Simulation summary

LAK on r2SCAN geometries predicts that an O atom (bonded to 3 In; to 3 In and 1 Ga without the defect; 3.17 Å from the defect) at an O vacancy holding one H (charge +1; as H on metal; the missing O was bonded to 3 In and 1 Zn; nearest metals In at 1.9 Å, In at 2.5 Å, In at 2.5 Å, Zn at 2.6 Å and In at 3.3 Å) in amorphous mixed oxide of indium, gallium and zinc in the atomic proportions 5:1:3 (remark: such values missed their lab check; a learned potential made the glass; includes a lasting rearrangement of the glass) has a ¹⁷O C_Q of 3.14 MHz. GGA-PBEsol gives brittle cleavage along a (110) sheet of Ni solutes occupying Fe lattice sites in Fe (elemental iron) [Im-3m] (nickel sheet concentration 4.55/nm², equivalent to 1 in every 4 primitive planar cells, neutral supercell, split at an interlayer distance of 1.97 Å) (remark: not checked against measurements) a change in the work of rigid separation from the pure host value, per nickel atom of -0.55 eV, a σ_max of the rigid traction–separation curve of 37.3 GPa and a change in peak cohesive stress (σ_max − σ_max,pure)/σ_max,pure of -7.7 %. transition-state theory on PBE0-D3(BJ) with Lindemann falloff gives the gas-phase reaction Al(N(CH3)2)2(EtCp) → AlH(N(CH3)2)(EtCp) + CH3NCH2 (remark: the same calculation in ωB97M-V missed its lab check on main-group rates) a log10 of the rate constant in s⁻¹ at 300 °C in 100 Pa of N2 of -2.6. PBEsol on r2SCAN geometries predicts that Hf substituting for Mo at the unstable stacking fault for 1/2[1-11] slip on (110) in Mo (molybdenum) [Im-3m] (remark: not checked against measurements) has an E_seg at the site nearest the fault plane, negative for binding of -0.153 eV. rev-vdW-DF2 on r2SCAN+rVV10 geometries gives single zinc adatom on suspended monolayer HfS2 (1T polytype) without defects (remark: the same calculation in r2SCAN+rVV10 missed its lab check; may not be converged) a penetration transition-state energy vs. free atom of 3.27 eV. PBEsol on r2SCAN+rVV10 geometries gives a free-standing (010) film of 6 cation layers cut from polar orthorhombic (Pca21) ZrO2 (polar axis c, with 4 H2O taken up on each face per 27 Å² cell) (remark: the same calculation in r2SCAN+rVV10 missed its lab check) an E_surf (mean of both faces, relative to the crystal and free H2O at 0 K) of -1.00 J/m² and a [E(slab + n H2O) − E(bare slab) − n E(H2O)]/n of -1.133 eV. B3LYP-D4/C-PCM predicts that the second transition state in the aqueous cleavage of the Ge-H bond of Ge(OH)3-H by HF (3 further explicit waters, etchant at 1 mol/L, associative path; at this point: Ge-H breaks and H transfer) has a length of the Ge–H bond to the leaving group of 1.858 Å and an imaginary frequency (absolute value) of 389 cm^-1. LAK on r2SCAN geometries predicts that a Zn atom (with a share of the trapped electrons; neighbours O at 1.93 and 2.04 Å; nearest metal Zn at 2.48 Å; 2.03 Å from the defect) at an O vacancy holding one H (charge -1; as H on metal; the missing O was bonded to 1 In and 3 Zn; nearest metals Zn at 1.9 Å, Zn at 2.0 Å, Zn at 2.1 Å, In at 2.1 Å and Zn at 3.0 Å) in indium zinc oxide (amorphous, 1 In per 3 Zn) (remark: such values missed their lab check; a learned potential made the glass; it may ionize in a larger cell; metals trap two of the electrons, and in HSE06 such forms are almost never as stable as charge +1) has an electric quadrupole interaction constant C_Q(⁶⁷Zn) of 41.9 MHz and a quadrupolar asymmetry of 0.69. r2SCAN-D4//ωB97X-D3(BJ) gives the gas-phase dissociative electron attachment e⁻ + ZnEt(nBu) → ZnEt + nBu⁻ (remark: not checked against measurements) an Eth (thermochemical, 0 K) of 2.82 eV. B2GP-PLYP-D3(BJ)//ωB97X-D3(BJ) predicts that the gas-phase dissociative electron attachment e⁻ + SbMe2(SMe) → SbMe2 + SMe⁻ (remark: not checked against measurements) has an Eth (thermochemical, 0 K) of 0.81 eV. HSE06 on r2SCAN geometries predicts that a Ga atom (neighbours O at 1.90, 1.91, 1.95 and 2.04 Å; H at 1.58 Å; nearest metal Ga at 2.81 Å; 1.58 Å from the defect) at interstitial H (charge -1; as H on metal; nearest metals Ga at 1.6 Å, Zn at 2.0 Å, Zn at 2.4 Å, Ga at 3.1 Å and Zn at 3.1 Å) in InGaZnO4 (amorphous, quench rate = 3 K/ps) (remark: such values missed their lab check; a learned potential made the glass; usually not the lowest form at this charge; the sign means little, as η is near 1) has a C_Q(⁷¹Ga) of -27.9 MHz and a quadrupolar asymmetry of 0.92. HSE gives a gallium–nitrogen divacancy (V_Ga–V_N) in GaN (gallium mononitride) (N↑ − N↓ equivalent to 0 μB at q = 0 and 1 μB at q = -1) a (0/1-) level relative to the valence band maximum of 1.54 eV and a (0/1-) level's depth below the conduction band minimum of 1.67 eV.